Formula, Space group, Case, Theory, Defect formation energy [eV]
Sc2InN3, Immm, "neutral Sc-on-In antisite, 30-atom cell, from the pure elements", PBE, -4.68